Computed values

| Compound | Method | Remark | Dissociation energy at 0 K [eV] |
|---|---|---|---|
| SiH$_3$ + NSi$_2$H$_6$ dissociation channel of the isolated SiH$_3$(NSi$_2$H$_6$) molecule | PBE0-D3(BJ)//ωB97X-D3(BJ) | not checked against measurements | 4.45 |